Simulation summary

amorphous InGaZnO4, Zn atom (bonded to 5 O; 3.25 Å from the defect) at interstitial H (charge -1; as H on metal; nearest metals Ga at 1.6 Å, In at 2.1 Å, In at 2.7 Å, Zn at 3.3 Å and In at 3.4 Å) by HSE06 on r2SCAN geometries (remark: such values missed their lab check; a learned potential made the glass; usually not the lowest form at this charge) → quadrupole coupling C_Q of ⁶⁷Zn 13.3 MHz
rocksalt MgO with 1 Mg replaced by Ca in a supercell of 16 formula units, stress-free, space group Im-3m by HSE06 on r2SCAN+rVV10 geometries (remark: not checked against measurements) → theoretical band gap 6.46 eV
gas-phase dissociation CuCp(PMe3) → Cu(PMe3) + Cp by ωB97M-V//ωB97X-D3(BJ) (remark: not checked against measurements) → bond dissociation energy at 0 K 3.72 eV
reaction CNH* → NH* + C* on Ni/Si-terminated NiSi(010) (axes b < a < c) by r2SCAN+rVV10//rev-vdW-DF2 (remark: the same calculation in rev-vdW-DF2 missed its lab check) → activation barrier from the adsorbed reactant 1.13 eV
polar o-HfO2 with 3.12% of the cations replaced by Sr and 1.56% of the O sites left vacant as compensation, film orientation (001), biaxial strain 0%, alloy model: one Hf31SrO63 SQS, domain state: single, tensor axes: 1 = long axis, 3 = P direction from the fluorite reference by GGA-PBEsol (remark: not checked against measurements) → elastic constant C11 372 GPa, elastic constant C22 373 GPa, elastic constant C33 371 GPa, elastic constant C23 124 GPa, elastic constant C13 115 GPa, elastic constant C12 145 GPa
gallium nitride [P6_3mc, no. 186], (0001) intrinsic stacking fault with ...ABABCACA... stacking, biaxially compressed by 2% in the plane by HSE06 on r2SCAN geometries → step in an electron's potential energy across the fault (going towards the cation face) -0.142 eV
hydroxylated anatase TiO2(001) with 4.7 terminal OH/nm², etch step *Ti + *OH + HF(g) + NH3(g) → *Ti-F + H2O(g) + NH3(g) (HF turning OH into H2O, with NH3 as the proton's relay), cell area 1.28 nm² by ωB97M-V//r2SCAN+rVV10 (remark: not checked against measurements; a barrierless path may exist; a higher saddle may lie on the way; the product is barely a minimum; the saddle covers only a later part of the step; the saddle covers only part of the step) → reverse barrier (from the adsorbed products) 0.06 eV
3-atom Cu cluster on bare Ta-terminated θ-TaN(0001), most stable isomer lying flat on the surface by GGA-PBEsol → shortest Cu-Cu distance within the cluster 2.62 Å, shortest distance to a surface Ta atom 2.49 Å, net Bader charge on the cluster -1.13 e, net Hirshfeld spin moment on the cluster 0.0 μB, adhesion energy against the free cluster frozen in this shape (positive if bound) 9.24 eV
H/Si(110) (H-capped everywhere but the reacting site), band of the Si-H stretch of SiH bonded to three Si (one mode per cell) at the reacting site after the step SiH3* → SiH* + H2(g) (at two bonded surface atoms (Si-SiH3 and Si-H)), simulation cell of 1.3 nm² by GGA-PBEsol (remark: the product may have lower forms) → harmonic wavenumber 2091 cm-1
amorphous oxide with a metal composition of In:Ga:Zn = 5:1:3, O atom (bonded to 2 In and 2 Zn; 2.58 Å from the defect) at an O vacancy (charge +2; the missing O was bonded to 2 In and 1 Zn; nearest metals Zn at 2.2 Å, In at 2.3 Å, In at 2.7 Å, Zn at 3.2 Å and In at 3.3 Å) by HSE06 on r2SCAN geometries (remark: such values missed their lab check; a learned potential made the glass) → quadrupole coupling C_Q of ¹⁷O 3.76 MHz
the gas-phase dissociative ionization e⁻ + Rh(NMe2)3 → Rh(NMe2)2⁺ + NMe2 + 2 e⁻ by ωB97M-V//ωB97X-D3(BJ) (remark: not checked against measurements; the double hybrid and the other functionals disagree; a ground state's spin is unsure; spin-contaminated) → thermochemical threshold energy at 0 K 9.03 eV
gas-phase reaction SiMe2(OH)2 → SiMe2(OH) + OH by a collision-limit estimate on ωB97M-V//PBE0-D3(BJ) (remark: not checked against measurements) → log10 of an upper bound on the high-pressure rate constant in s⁻¹ (200 °C) -43.6, log10 of an upper bound on the high-pressure rate constant in s⁻¹ (300 °C) -32.7, log10 of an upper bound on the high-pressure rate constant in s⁻¹ (400 °C) -25.1
thermal ALD of RuSi on Ru/Si-terminated CsCl-type RuSi(110) from RuCl4, then Si2H6, doses: 10 Pa for 2 s then 100 Pa for 10 s, with 5 s purges by a mean-field microkinetic model on r2SCAN+rVV10//rev-vdW-DF2 (worse than guessing on published processes) (remark: this model missed its lab check; growth from the precursor alone may be false; some by-products' volatility is assumed; the precursor may be bound too weakly, as this method favours another spin; self-limited growth, off the film's composition; the amount may depend on the film's assumed reach) → net Ru growth per cycle (300 °C) 10 atoms/nm², net Si growth per cycle (300 °C) 15 atoms/nm²
Al2 La1 [Fd-3m, no. 227], native La interstitial (La_i), most stable open-site configuration found, dumbbells excluded by r2SCAN + dilute-defect thermodynamics (remark: not checked against measurements) → effective (Arrhenius) formation energy at 300 °C (stoichiometric crystal) 6.01 eV, effective (Arrhenius) formation energy at 300 °C (0.2 at.% excess Al) 7.16 eV, effective (Arrhenius) formation energy at 300 °C (0.2 at.% excess La) 4.61 eV
gaseous CFClBrI, name: bromochlorofluoroiodomethane by ωB97M-V//ωB97X-D3(BJ) → I 5p share of the extra electron's orbital in the relaxed anion 43 %, C 2p share of the extra electron's orbital in the relaxed anion 19 %, C 2s share of the extra electron's orbital in the relaxed anion 16 %, Br 4p share of the extra electron's orbital in the relaxed anion 8 %, Cl 3p share of the extra electron's orbital in the relaxed anion 6 %, share of the extra electron's orbital in the relaxed anion that lies outside the free atoms' occupied shells 4 %
the reaction Al(CH3)2Cl* → Al(CH3)Cl* + CH3* on Al-terminated θ-CuAl2(001) by RPBE//rev-vdW-DF2 → activation barrier from the adsorbed reactant 0.44 eV, energy of the transition state relative to the gas-phase reactant -0.13 eV
amorphous oxide with a metal composition of In:Ga:Zn = 4:2:3, O atom (bonded to 2 In, 1 Ga and 1 Zn; 2.85 Å from the defect) at interstitial H (charge -1; as a hydroxyl; nearest metals Zn at 2.4 Å, In at 2.6 Å, In at 2.6 Å, In at 3.0 Å and In at 3.0 Å) by HSE06 on r2SCAN geometries (remark: such values missed their lab check; a learned potential made the glass; it may ionize in a larger cell; metals trap two of the electrons, and in HSE06 such forms are almost never as stable as charge +1; includes a lasting rearrangement of the glass; the sign means little, as η is near 1) → quadrupole coupling C_Q of ¹⁷O -3.48 MHz
dissociation of gaseous InH(NH2) into InH and NH2 by CCSD(T)//ωB97X-D3(BJ) (remark: not checked against measurements) → bond dissociation energy at 0 K 1.61 eV
amorphous Si3N4 with surface densities of 4.3 NH2 and 4.3 NH per nm², reaction W(CO)6 → WC6O6* (in which the surface's Si-N bond parts), supercell area of 1.16 nm² by HSE06-D3(BJ)//r2SCAN+rVV10 (remark: r2SCAN+rVV10 missed its lab check on barriers; its edge-sharing tetrahedra may be unusually reactive; one patch of a glass that a learned potential made; the slab has a lower form) → activation barrier (from the adsorbed state) 1.21 eV, transition-state energy (relative to the separated reactants) 0.49 eV
reaction SiBr2I* → SiBr2* + I* on Si-terminated ZrSi2(021) (axes c < a < b) by r2SCAN+rVV10//rev-vdW-DF2 (remark: not checked against measurements) → reaction energy (each species adsorbed separately) -1.04 eV
nitrided SiO2 on (110) silicon, Si dangling bond (backed by three Si, a centre of the Pb family) (charge +1; 1.3 Å into the Si from the interface; nearest its centre are Si at 0.0 Å, Si at 2.3 Å and Si at 2.3 Å) in a stack by PBEsol on HSE06 geometries (remark: atoms' shifts narrowly missed their lab check; one small model of the interface) → initial-state Si 2p binding-energy shift caused by the defect (one atom 0.0 Å from the defect's centre) 1.11 eV, initial-state Si 2p binding-energy shift caused by the defect (mean over 2 atoms 2.3 Å from the defect's centre, the lower in value of 2 sorts there) 0.48 eV, initial-state Si 2p binding-energy shift caused by the defect (one atom 2.3 Å from the defect's centre, the higher in value of 2 sorts there) 0.62 eV, initial-state O 1s binding-energy shift caused by the defect (one atom 3.2 Å from the defect's centre) 0.39 eV, initial-state Si 2p binding-energy shift caused by the defect (one atom 3.3 Å from the defect's centre) 0.54 eV, initial-state O 1s binding-energy shift caused by the defect (one atom 3.4 Å from the defect's centre) 0.46 eV
Ru monomer on W(110) with a quarter of the first-layer atoms replaced by Pd by transition-state theory on r2SCAN+rVV10 (remark: not checked against measurements; a lower route may have been missed; a lower site may have been missed; the added element's arrangement is assumed) → rate per path of hopping in the easiest direction (25 °C) 1.6e-13 s⁻¹, rate per path of hopping in the easiest direction (100 °C) 1.8e-08 s⁻¹, rate per path of hopping in the easiest direction (250 °C) 0.010 s⁻¹, rate per path of hopping in the easiest direction (400 °C) 16 s⁻¹
bare TiN(100), reaction [C4H10N]* + Ru(tmm)(CO)3 → [C4H10N]Ru(tmm)(CO)2* + CO (Ru(tmm)(CO)3 = tricarbonyl(trimethylenemethane)ruthenium) at a full inhibitor layer of butylamine (bound by BuNH2 → C4H10N* + ½ H2; 5.6 per nm²), less one molecule per cell,, 1.78 nm² cell by optB88-vdW//r2SCAN+rVV10 (remark: not checked against measurements) → reaction energy (from the separated reactants to the adsorbed products) 1.26 eV
polar o-HfO2 with 9.38% of the cations replaced by Sr and 4.69% of the O sites left vacant as compensation, fully relaxed, single Hf29Sr3O61 SQS by r2SCAN+rVV10 (remark: the polar phase is strongly distorted) → mean Born effective charge of Sr 2.59 e, mean Born effective charge of Hf 5.14 e, mean Born effective charge of O -2.57 e
the reaction Al(N(CH3)2)Cl* → AlCl* + N(CH3)2* on Al-terminated γ-TiAl(110) by optB88-vdW//rev-vdW-DF2 (remark: the same calculation in rev-vdW-DF2 missed its lab check) → activation barrier from the adsorbed reactant 0.90 eV
CHNH surface species on tetragonal MoSi2(110) with Mo and Si in the outermost layer by rev-vdW-DF2 → N-H bond length within the adsorbate 1.02 Å
gas-phase reaction FeCpI(CO)2 → FeCpI(CO) + CO by a collision-limit estimate on ωB97M(2)//PBE0-D3(BJ) (remark: not checked against measurements; far from the other functionals; a ground state's spin is unsure) → log10 of an upper bound on the high-pressure rate constant in s⁻¹ (200 °C) -8.7, log10 of an upper bound on the high-pressure rate constant in s⁻¹ (300 °C) -3.8, log10 of an upper bound on the high-pressure rate constant in s⁻¹ (400 °C) -0.4
rutile-structured SnO2(110) after surface fluorination to 9.3 F/nm², top Sn atom (originally bonded to 5 O and 1 F) carrying 1 hfac (the surface has 1 F fewer), cell area 1.29 nm² by r2SCAN+rVV10 (remark: sensitive to the slab's thickness) → Bader charge of the Sn atom 2.64 e, total Bader charge of the ligands -0.67 e, outward displacement of the Sn atom 0.23 Å, length of the Sn atom's shortest bond to the surface 2.10 Å, number of the Sn atom's remaining bonds to the surface 5
aqueous Ge–N bond cleavage by H2O in Ge(OH)3-NH2 (oxidized Ge nitride surface cluster), pure water, 3 explicit water molecules added, via the associative pathway by ωB97M-V/SMD//B3LYP-D4 (remark: this method missed its lab check) → Gibbs energy barrier at 25 °C (largest rise from the reactants or any minimum reached first) 44.8 kJ/mol, log10 of the Eyring rate per bond in s⁻¹ (25 °C, in pure water) 4.9
amorphous SiO2 with 4.1 OH per nm², reaction Mo(cht)(CO)3 → Mo(cht)(CO)2* + CO (Mo(cht)(CO)3 = tricarbonyl(cycloheptatriene)molybdenum) at a full inhibitor layer of acetic acid (bound by AcOH + OH* → C2H3O2* + H2O; 3.4 per nm²), less one molecule per cell,, 1.45 nm² cell by ωB97M-V//r2SCAN+rVV10 (remark: not checked against measurements; one patch of a glass that a learned potential made; the slab has a lower form) → reaction energy (from the separated reactants to the separated products) 0.75 eV
molybdenum mononitride [Pnma, no. 62], Ag in an interstitial position (Ag_i) by r²SCAN (remark: not checked against measurements; the perfect host can distort, which makes this less sure; it pushes an atom of N off its site) → solution energy (against bulk Ag) 10.07 eV
indium gallium oxide (amorphous, 2 In per 1 Ga), H atom (neighbours Ga at 1.93 Å (which has 4 O), In at 2.00 Å (5 O), In at 2.23 Å (3 O); nearest O at 2.45 and 2.52 Å) at an O vacancy holding one H (charge -1; as H on metal; the missing O was bonded to 3 In and 1 Ga; nearest metals In at 1.7 Å, Ga at 2.2 Å, In at 2.2 Å, Ga at 2.5 Å and Ga at 3.5 Å) by LAK on r2SCAN geometries (remark: such values missed their lab check, which had only other elements; a learned potential made the glass; metals trap two of the electrons, and in HSE06 such forms are almost never as stable as charge +1) → quadrupole coupling C_Q of ²H 0.032 MHz, field-gradient asymmetry η 0.81